Computed values

## hexagonal trisodium bismuthide(0001) slab (P6₃/mmc, #194), thickness t = 19.2 Å
r2SCAN meta-GGA results
remark: doubtful
closest atom–atom distance: 3.109 Å

## GeSiTaTi (Cm, #8)
DFT (PBE) results
closest atom–atom distance: 2.558 Å

## Cu₂SnS₃ (dicopper tin trisulfide) (Cc, #9)
DFT (PBE) results
closest atom–atom distance: 2.307 Å

## Bi₂Sb₂SeTe₅ (Cm, #8)
DFT (PBE) results
closest atom–atom distance: 2.875 Å

## GeNa₂O₄Zn (C2/m, #12)
DFT (PBE) results
closest atom–atom distance: 1.907 Å

## HfSi₂Ti (P2₁/m, #11)
r2SCAN meta-GGA results
closest atom–atom distance: 2.406 Å

## HfZrO4 (P21/c)
DFT (PBEsol) results
closest atom–atom distance: 2.073 Å

## Ge₅STe₄ (Cm, #8)
DFT (PBE) results
closest atom–atom distance: 2.484 Å

## HfN₂Nb (C2/m, #12)
DFT (PBE) results
closest atom–atom distance: 2.218 Å

## TaW2Si6 (C2/m)
r2SCAN meta-GGA results
closest atom–atom distance: 2.616 Å

## Cd₂S₂SeZn (Cm, #8)
DFT-LDA results
closest atom–atom distance: 2.284 Å

## beta-TaNO (P21/c)
DFT-LDA results
closest atom–atom distance: 2.001 Å